Calculated properties

Within HSE06 on r2SCAN+rVV10 geometries, a parallel bilayer of CdI2-type ZnBr2 on GaSe in AbbA CaB stacking (sites lettered from the bottom, anions in capitals, strained to a common lattice) (remark: not checked against measurements) is found to have a calculated band gap of 2.92 eV.

Within HSE06 on r2SCAN+rVV10 geometries, Pca2₁ HfO2 with 6.25% Sr on cation sites, compensated by vacancies on 3.12% of O sites ((001) film at 0% biaxial strain, one quasi-random Hf30Sr2O62 cell, uniform polarization reversal with the polar and spacer layers swapping roles) is found to have a calculated band gap (at the transition state) of 5.63 eV.